Cd3Zn2Te5 in R3m, -1.5% uniaxial strain along [11-20] | DFT-r2SCAN | average volume per atom 32.3 Å³ per atom
YZr2N3 in P-3m1 | DFT-r2SCAN | average volume per atom 12.8 Å³ per atom
BeCd3Te3Se in R3m | Hartree-Fock+SOC | average volume per atom 32.6 Å³ per atom
Ti2Se3 in R-3c, under biaxial strain of -0.5% in the (0001) plane | DFT-r2SCAN | average volume per atom 20.6 Å³ per atom
Hf2TiSiC4 in P3m1, at p = 8 GPa | DFT-HSE06 | average volume per atom 13.2 Å³ per atom
GaAl2P2Sb in I-4m2, at p = 2 GPa | TM | average volume per atom 22.2 Å³ per atom
CuGaSeTe in I2_12_12_1, under biaxial strain of +2.4% in the (100) plane | r2SCAN+rVV10+SOC | average volume per atom 24.6 Å³ per atom
MnNi5P in P4/mmm | DFT-PBEsol | average volume per atom 11.1 Å³ per atom
BePd2 in I4/mmm | DFT-r2SCAN | average volume per atom 12.4 Å³ per atom
InAl2PSb2 in Imm2 | r2SCAN+SOC | average volume per atom 27.9 Å³ per atom
ordered Cd0.2Zn0.8Se0.8Te0.2 in R3m, under biaxial strain of +0.8% in the (11-20) plane | DFT-HSE06 | average volume per atom 25.6 Å³ per atom
KSr2O6I in R-3 | DFT (LDA) | average volume per atom 15.0 Å³ per atom
K2NiF4-type Rb2MgF4 in I4/mmm, under uniaxial strain of +1% in the [100] direction | MACE-MPA-0 (machine-learned potential) | average volume per atom 17.2 Å³ per atom
ordered In0.2Ga0.8P0.4Sb0.6 in R3m | PET-MAD-S 1.6 (machine-learned potential) | average volume per atom 26.5 Å³ per atom
WNi2 in Immm | DFT-r2SCAN | average volume per atom 12.1 Å³ per atom
Si3GeC4 in P-43m | DFT-r2SCAN | average volume per atom 10.7 Å³ per atom